r2SCAN predicts that a slab cut parallel to the (101̄0) plane of Ca₃Mg₃In₂Ga (ca. 14 Å thick, in the ordered crystal's own setting, outermost Ca sites occupied by Ba) (remark: doubtful) has a density of states within about 0.2 eV of the Fermi energy of 0.556 states/eV per atom. r2SCAN gives the (10-11) surface of Co (P6/mmm) (9.8 Å film) a density of states within about 0.2 eV of the Fermi energy of 0.848 states/eV per atom, a near-E_F spin polarization of -71.31 % and a maximum spin magnetic moment on a single atom of 2.010 μ_B. PBEsol+DMFT gives NiCu₂Al (P4/mmm) a largest lasting magnetic moment of any d shell in the paramagnetic regime of 0.065 μ_B and a largest instantaneous d-shell moment m_inst of 0.948 μ_B. HSE06 predicts that Cd substituting for Pd in CaPd2Au4 (I4/mmm) (1 in 8) has a ΔE_sub of -0.41 eV.